Simulation summary

hybrid DFT (HSE06) gives Ge on Si's site next to S on C's site in 4H-SiC (space group P63mc) (on the hexagonal site of C and the hexagonal site of Si, net spin 1 μB at charge +1 and 0 μB at charge 0) (remark: the pair isn't bound at some charges; from an extrapolated curve; such barriers missed their lab check, and real ones can be far lower) an Eb,n (classical, CC diagram, q = +1 before capture) of 0.00 eV. HISS predicts that the Mg_{Hf}–H_{i} center in monoclinic hafnium dioxide (spin-polarized, total moment 0 μB at charge state +1 and 1 μB at charge state 0) (remark: one charge is never the lowest (negative U); one vibration describes it poorly; the host also self-traps holes; such barriers missed their lab check, and real ones can be far lower) has a height of the crossing point above the initial-state minimum in the configuration coordinate diagram, hole capture at q = 0 of 0.38 eV. HISS gives C_{i} in monoclinic zirconium oxide (μ_tot(q = +4) = 0 μB, μ_tot(q = +3) = 1 μB, q = +3 in a metastable atomic configuration) (remark: one charge is never the lowest (negative U); the host also self-traps holes; such barriers missed their lab check, and real ones can be far lower) a height of the crossing point above the initial-state minimum in the configuration coordinate diagram, hole capture at q = +3 of 0.26 eV and a ΔEb for h⁺ capture (Marcus), initial charge state +3 of 0.34 eV. DD-r²SCAN gives W on In's site next to a vacancy of Ga in InGaZnO4 (space group P2/m) (with its cations ordered, on the In site with 6 O neighbours at a mean 2.19 Å, net spin 2 μB at charge +2 and 1 μB at charge +1) (remark: from an extrapolated curve; such barriers missed their lab check, and real ones can be far lower) an Eb,n (classical, CC diagram, q = +2 before capture) of 0.35 eV and a height of the crossing point above the initial-state minimum in the configuration coordinate diagram, hole capture at q = +1 of 0.04 eV. HISS predicts that C on N's site next to a vacancy of Al in wurtzite AlN (space group P63mc) (net spin 1 μB at charge +1 and 0 μB at charge 0, in a metastable form at charge +1) (remark: it has rearranged away from the named sites; one charge is never the lowest (negative U); the same atoms are lower as another defect; such barriers missed their lab check, and real ones can be far lower) has an Eb,n (classical, CC diagram, q = +1 before capture) of 2.46 eV, a Marcus barrier for electron capture in charge state +1 of 2.23 eV and a ΔEb for h⁺ capture (Marcus), initial charge state 0 of 0.53 eV. DD-r²SCAN predicts that Ag_{i} in corundum (aluminium oxide) (spin-polarized, total moment 2 μB at charge state +3 and 1 μB at charge state +2) (remark: the same atoms are lower as another defect; such barriers missed their lab check, and real ones can be far lower) has a height of the crossing point above the initial-state minimum in the configuration coordinate diagram, hole capture at q = +2 of 0.13 eV and a ΔEb for h⁺ capture (Marcus), initial charge state +2 of 0.09 eV. HISS predicts that Cu_{La} in A-type lanthanum(III) oxide (spin-polarized, total moment 1 μB at charge state -1 and 0 μB at charge state -2) (remark: it has rearranged away from the named sites; one vibration describes it poorly; the host also self-traps holes; such barriers missed their lab check, and real ones can be far lower) has a height of the crossing point above the initial-state minimum in the configuration coordinate diagram, hole capture at q = -2 of 0.72 eV and a ΔEb for h⁺ capture (Marcus), initial charge state -2 of 0.12 eV. DD-r²SCAN predicts that W_{i} in zinc-blende gallium(III) arsenide (spin-polarized, total moment 3 μB at charge state +3 and 2 μB at charge state +2) (remark: from an extrapolated curve; such barriers missed their lab check, and real ones can be far lower) has an Eb,n (classical, CC diagram, q = +3 before capture) of 1.68 eV. DFT (r2SCAN) gives the Al_{Si}–V_{N} center in beta-silicon nitride (N site with Si coordination number 3 and average bond distance 1.73 Å, supercell moment 1 μB for charge +1, 0 μB for charge 0) (remark: one charge is never the lowest (negative U); one charge would lose its carrier to a band; from an extrapolated curve; such barriers missed their lab check, and real ones can be far lower) an Eb,n (classical, CC diagram, q = +1 before capture) of 2.05 eV, a Marcus barrier for electron capture in charge state +1 of 2.45 eV, a height of the crossing point above the initial-state minimum in the configuration coordinate diagram, hole capture at q = 0 of 0.37 eV and a ΔEb for h⁺ capture (Marcus), initial charge state 0 of 0.37 eV. DFT (r2SCAN) gives H_{i} in cubic yttrium(III) oxide (μ_tot(q = 0) = 1 μB, μ_tot(q = -1) = 0 μB, q = 0 in a metastable atomic configuration) (remark: one charge is never the lowest (negative U); such barriers missed their lab check, and real ones can be far lower) an Eb,n (classical, CC diagram, q = 0 before capture) of 0.76 eV. DFT (r2SCAN) gives Ag_{In} in bixbyite indium sesquioxide (space group Ia-3) (on In bonded to 6 O at 2.19 Å on average, magnetization 1 μB per cell at charge +1 and 0 μB per cell at charge 0, not the lowest-energy form at charge +1) (remark: the host also self-traps holes; such barriers missed their lab check, and real ones can be far lower) a height of the crossing point above the initial-state minimum in the configuration coordinate diagram, hole capture at q = 0 of 0.01 eV and a ΔEb for h⁺ capture (Marcus), initial charge state 0 of 0.01 eV.